According to PBEsol, Al4NbC5 in I4/m has a density of states N(E) averaged over approximately E_F ± 0.2 eV of 0.517 states/eV per atom. At the WC level, SrNiCuZn in R3m, rhombohedral shows a calculated E_g of 0.00 eV. According to r²SCAN+D3(BJ), β-oxygen (O) (at 1.5 GPa) has a net magnetization of 1.00 μB per atom. At the r²SCAN level, BiAlBr6 in R-3, rhombohedral shows a calculated min. direct gap of 2.942 eV. At the rev-vdW-DF2 level, CO2 in Pnma, orthorhombic shows a hole eff. mass (directional harmonic avg.) of 3.843 m_e. According to PET-OMAD-S (machine-learned potential), In3Ga4BSb8 in P3m1, trigonal has an elastic constant C44 of 20.16 GPa, a ν_H of 0.295, an estimated Vickers hardness (empirical correlation) of 3.423 GPa, a speed of sound (longitudinal, polycrystalline) of 3.698 km s⁻¹, a transverse acoustic velocity v_T in polycrystalline form of 1.995 km s⁻¹ and a Debye temperature Θ_D from the average sound velocity of 215.1 K. At the r²SCAN level, V5Ir in Cmmm, orthorhombic (at 8 GPa) shows a lattice parameter a of 4.255 Å, a lattice constant b of 12.40 Å, a length of lattice vector c of 2.927 Å, a calculated density of 9.611 g/cm^3, an average nearest-neighbor distance ⟨d_NN⟩ of 2.515 Å and a minimum distance from Ir to its nearest neighbors of 2.576 Å. According to TPSSh, Ba2Lu2O5 in Ima2, orthorhombic ((100) plane strained biaxially by +1.5%) has a calculated E_g of 3.52 eV. At the PET-OMat-S (machine-learned potential) level, MoCu3Co2 in P-6m2, hexagonal shows a ΔH_f of 0.26 eV/atom. At the HSE06 level, a free-standing 2D crystal of Hf2S3Se shows a VBM depth below vacuum of 6.63 eV. At the r²SCAN level, La2RuAlO6 in R-3, rhombohedral shows a calculated E_g of 0.00 eV. At the PET-OMAD-S (machine-learned potential) level, ScPt5Sn2 in I4/mmm, tetragonal shows a softest optical mode frequency at q = 0 (negative if unstable) of 61.82 1/cm. According to r²SCAN, Ti5Fe4Rh in P4/mmm, tetragonal (remark: doubtful) has a bulk modulus K of 62 GPa. At the PBEsol+DMFT level, Fe3CoPtNi7 in Pmmm, orthorhombic shows a calculated E_g of 0.00 eV. At the r²SCAN level, LaVS4 in I41/a, tetragonal shows a V/N of 23.8 Å^3/atom. According to AM05, NaLaTi2O6 in P4/mmm, tetragonal (remark: doubtful) has an electron effective mass m* of 0.59 m_e.